| Compound | Space group | System | Functional | Remark | Result |
|---|---|---|---|---|---|
| CdI2-type Se2Sn | - | tin-on-selenium antisite defect | r²SCAN+rVV10 with HSE06 band edges | further charges may be stable | (4+/2+) transition level above the valence band 0.94 eV; (4+/2+) transition level below the conduction band 0.36 eV |
| BaIr0.5Fe1.5P2 | I4/mmm | substitutionally disordered alloy | r²SCAN | - | average magnitude of the local Fe spin moment (atomic spheres) 2.28 Bohr magnetons; average magnitude of the local Ir spin moment (atomic spheres) 0.11 Bohr magnetons |
| ScAg2 | I4/mmm | (001) surface, ending in Ag over Sc | r²SCAN | - | surface energy γ 1.5 J/m^2 |
| orthorhombic CrNbP | Pnma | (100) surface, P termination above Cr | r²SCAN | - | displacement of surface phosphorus atoms away from the middle of the slab -0.02 Å |
| monoclinic IrO4Sr | C2/c | (111) surface, O termination above O and O, from the bulk band edges | r²SCAN | - | EA 5.1 eV |
| monoclinic Bi2MgS4 | C2/m | (100) surface, Bi termination above S, from the bulk band edges | HSE06 | - | VBM depth below vacuum 4.6 eV |
| cubic Hf3N4 | I-43d | hafnium vacancy, in equilibrium with the host's decomposition products | r²SCAN with HSE06 band edges | - | E_form (EF at midgap) 2.55 eV |
| CdI2-type HfSe2 | - | substitutional niobium on the hafnium site | r²SCAN+rVV10 with HSE06 band edges | - | (+/0) donor level above the valence band 0.50 eV; (+/0) donor level below the conduction band 0.66 eV; (0/-) acceptor level above the valence band 0.81 eV; (0/-) acceptor level below the conduction band 0.34 eV |